Computed values

## α-cristobalite SiO2(101) surface with a single-silanol density of 4.9 nm⁻², reaction O-InMe2* + NH3 → O-InMe(NH2)* + CH4 (co-reactant's ligand exchange; following O-H* + InMe3 → O-InMe2* + CH4; the grafted In is bonded to one O and one OH of the surface), lateral cell area of 1.63 nm²
transition-state theory on rev-vdW-DF2//r2SCAN+rVV10 results
remark: r2SCAN+rVV10 missed its lab check on barriers
log10 of the rate constant of crossing the barrier in s⁻¹ (from the adsorbed state, 300 °C): 2.9
log10 of the rate constant of crossing the barrier in s⁻¹ (from the adsorbed state, 400 °C): 4.2

## rutile-phase TiO2 with 6 substitutional Sn on the Ti sublattice per 8-formula-unit supercell, one SQS supercell relaxed to zero stress, Cm symmetry
r2SCAN+rVV10 results
remark: not checked against measurements
effective coordination number of Sn: 6
largest displacement of Sn from its ideal site: 0.05 Å
largest displacement of O from its ideal site: 0.09 Å

## the gas-phase ligand exchange WO2Cl2 + AlH3 → WH(O)2Cl + AlH2Cl
ωB97X-D3(BJ) results
W-Cl distance (reacting bond in the first reactant): 2.25 Å
W-Cl Mayer bond order (reacting bond in the first reactant): 1.09
Hirshfeld charge on the W in the first reactant: 0.78 e
Al-H distance (reacting bond in the second reactant): 1.59 Å
Al-H Mayer bond order (reacting bond in the second reactant): 0.95
Hirshfeld charge on the Al in the second reactant: 0.49 e

## W(OH)F4(a) + H(a) → WF4(a) + H2O(a) on tetragonal WSi2(112) (Si-terminated)
RPBE//rev-vdW-DF2 results
remark: only an estimate, as no saddle converged
activation barrier from the separately adsorbed reactants: 1.92 eV

## N_O defect in a-In-Ga-O (In/Ga = 1/5), on a threefold-coordinated O site with Ga (1.85, 1.86 Å) and In (2.18 Å) neighbors in the pristine host
HSE06 results
remark: a learned potential made the glass; not checked against measurements, and a related check on crystals missed; one site in one model
transition level above valence band (+1/-1): 2.17 eV

## the reactant complex of the gas-phase oxidative addition MoCp(CO)(NO) + HCl → MoHCpCl(CO)(NO), singlet
ωB97X-D3(BJ) results
total Hirshfeld charge on the first reactant's atoms: -0.20 e

## isolated neutral Sr–Pb atom pair, lowest electronic state found, unrestricted calculation
scalar-relativistic Hartree-Fock results
remark: unlike r2SCAN's
net number of unpaired spins (1.8 Å apart): 2
net number of unpaired spins (2 Å apart): 2

## InGaZnO4 in the amorphous phase, In atom (neighbours O at 2.05, 2.06, 2.15 and 2.26 Å; H at 1.87 Å; nearest metal Ga at 3.10 Å; 1.87 Å from the defect) at an O vacancy holding two H (charge +1; as two H on metals; the missing O was bonded to 2 In, 1 Ga and 1 Zn; nearest metals In at 2.1 Å, Zn at 2.2 Å, Ga at 2.3 Å, In at 2.7 Å and Zn at 3.1 Å)
HSE06 on r2SCAN geometries results
remark: a learned potential made the glass; the structure isn't a minimum in HSE06; this form is never the stable one in HSE06
net s spin on the atom (in its PAW sphere): 0.003 electrons
net p spin on the atom (in its PAW sphere): 0.005 electrons
net d spin on the atom (in its PAW sphere): 0.001 electrons

## the reaction BHOC(CH3)(CHC(CH3)(O))* → acac* + BH* on Rh(111), acac: acetylacetonate
r2SCAN+rVV10//rev-vdW-DF2 results
remark: the same calculation in rev-vdW-DF2 missed its lab check; the slab's lower magnetic state isn't used
activation barrier from the adsorbed reactant: 1.30 eV

## NiSi(010) (clean surface, Pnma indexing, b = shortest axis), O atom (bonded to C) of intact adsorbed CO, θ = 0.89 nm⁻²
r2SCAN ΔSCF on r2SCAN+rVV10 geometries results
remark: not checked against measurements; the thin slab distorts; the surface is metastable, as it has a lower form
core-level O 1s binding-energy shift (relative to O bonded to C in gaseous CO, after adding the adsorbate-free surface's work function): -5.15 eV
initial-state part of the O 1s shift (relative to O bonded to C in gaseous CO, after adding the adsorbate-free surface's work function): -0.35 eV
final-state (screening) part of the O 1s shift (relative to O bonded to C in gaseous CO, after adding the adsorbate-free surface's work function): -4.80 eV

## rock salt GaN with Zn on 8.33% of the cation sites and O on 8.33% of the anion sites, stress-free, one quasi-random Ga44Zn4N44O4 cell
LDA results
remark: not checked against measurements
lattice constant a: 4.191 Å

## corundum (aluminum oxide), H_i–V_Al pair, most stable geometry for each charge state
r²SCAN results
remark: the spin is unsure; not checked against measurements
relaxation volume (charge 0): 2.5 Å³

## 4H-silicon carbide [P6_3mc, No. 186], O_C defect, 4H, C(h) site, q = +1, S = 1/2
r²SCAN results
distance from O to Si (the nearest Si): 1.83 Å
stretching force constant between O and Si (the nearest Si): 3.3 eV/Å²
distance from O to Si (the 2nd to 3rd nearest Si): 1.85 Å
stretching force constant between O and Si (the 2nd to 3rd nearest Si): 2.4 eV/Å²
distance from O to Si (the 4th nearest Si): 2.59 Å
stretching force constant between O and Si (the 4th nearest Si): 2.7 eV/Å²

## porous organosilicate glass (SiCOH) with two methyl groups to three Si (modelled as Si27C18O45H54), reaction Si-CH3 + HCl → Si-Cl + CH4 of one molecule with one Si-CH3 bond, at one 1.83 Å bond picked as typical, with the attacked Si bonded to 3 O and 1 C, and the leaving C to 3 H and 1 Si at angles of 110°, 110° and 112° to the bond
r2SCAN+rVV10 results
remark: the glass is a bond-switching model
zero-point correction to the energy of the molecule beside the bond before it reacts (relative to the free gas and the empty glass): 0.06 eV
zero-point correction to the transition-state energy (relative to the free gas and the empty glass): 0.03 eV
zero-point correction to the reaction energy (from the free gas and the empty glass, with the by-product removed to the gas): 0.08 eV

## TiAl [P4/mmm], indices of the four-atom cell
RPBE on rescaled r2SCAN geometries results
remark: not checked against measurements
bulk ballistic conductance per area at 300 K (along [1-10]): 0.842 ×10¹⁵ S/m²

## a-Ta2O5 (4.7 OH/nm²), reaction O-H* + MoCl5 → O-MoCl4* + HCl at a full inhibitor layer of bis(dimethylamino)dimethylsilane (bound by SiMe2(NMe2)2 + H* → SiC4H12N* + C2H7N; 3.1 per nm²), less one molecule per cell,, cell footprint 1.27 nm², gas pressure set to 10 Pa
transition-state theory on optB88-vdW//r2SCAN+rVV10 results
remark: not checked against measurements; an unconfirmed saddle; one patch of a glass that a learned potential made; other bonds change too; the adsorbed precursor is ionized, so this holds only at about one per cell; the slab has a lower form; with estimated vibrations
Arrhenius activation energy of the reaction from the adsorbed state (400 °C): 0.19 eV
log10 of the rate constant of the reaction from the adsorbed state in s⁻¹ (400 °C): 10.0

## NaCl-type MgO with 1 Be substituted for Mg per 16 formula units, R3m film in (001) orientation, strained 0% along both in-plane directions
DD-PBE0 on r2SCAN+rVV10 geometries results
remark: not checked against measurements
theoretical band gap: 7.9 eV

## cubic ordered Si0.5Ge0.5 [F-43m, No. 216], Ge PKA, E_PKA = 11.9 eV, single run, coordination 4 Si, 144-atom box, 0 K, recoil angle ≈3° to [-1-1-1] and 3° to a PKA-to-neighbor bond vector, impact parameter b = 0.1 Å for Si 2.4 Å ahead
r²SCAN results
remark: not checked against measurements
energy stored in the relaxed damage: 7.41 eV

## isolated neutral Mg–Ga atom pair, lowest-lying state found, central collision (b = 0), energy in the centre-of-mass frame
scalar-relativistic Hartree-Fock results
remark: not checked against measurements
distance of closest approach (at 1000 eV): 0.4513 Å
distance of closest approach (at 3000 eV): 0.2983 Å

## gas-phase DEA reaction AlH(CF3) + e⁻ → Al(CF3) + H⁻
PBE0-D3(BJ)//ωB97X-D3(BJ) results
remark: not checked against measurements
thermochemical threshold energy at 0 K: 1.34 eV

## carbon interstitial at the coincident-site interface joining Al3Sc(111) to the Ta-terminated WC-type TaN(0001) face, Γ = 1/0.87 atoms/nm², 1:4 interface supercell, twisted by 0°, TaN lattice strained -1.6% and -1.6%
r²SCAN results
remark: not checked against measurements; an idealized interface, with no sites tried inside the TaN; a lower, rearranged form isn't counted; the host has moments that may be an artifact; the conductor would break within itself first
free-surface segregation energy from an interstitial site in bulk Al3Sc (negative if bound) (solute on the TaN fracture surface): -1.30 eV

## hexagonal pentatitanium trisilicide [P6_3/mcm, No. 193], Sn diffusing by the vacancy mechanism, substitutional on the Ti site, paired with V_Ti
r²SCAN results
magnetic moment of Sn (at the transition state): 0.0 μB
relaxation volume (at the transition state): 7.6 Å³
shortest Sn-Si distance (at the transition state): 2.62 Å
shortest Sn-Ti distance (at the transition state): 2.76 Å

## amorphous In-Ga-Zn oxide (In:Ga:Zn = 1:1:2), O atom (bonded to 2 In, 1 Ga and 1 Zn; 2.63 Å from the defect) at an O vacancy (charge +2; the missing O was bonded to 1 In, 1 Ga and 2 Zn; nearest metals Zn at 1.7 Å, In at 2.3 Å, Ga at 2.5 Å, Zn at 3.1 Å and Zn at 3.3 Å)
r²SCAN results
remark: such values missed their lab check; a learned potential made the glass; includes a lasting rearrangement of the glass
quadrupole coupling C_Q of ¹⁷O: 4.26 MHz
field-gradient asymmetry η: 0.35

## EtCpH adsorbed on Ni-terminated δ-Ni2Si(100) (axes b < a < c), EtCpH: 1-ethylcyclopentadiene
detailed balance with unit sticking on rev-vdW-DF2 results
remark: this method missed its lab check on binding energies
log10 of the desorption rate constant in s⁻¹ (200 °C): -4.5
log10 of the desorption rate constant in s⁻¹ (300 °C): -0.5
log10 of the desorption rate constant in s⁻¹ (400 °C): 2.3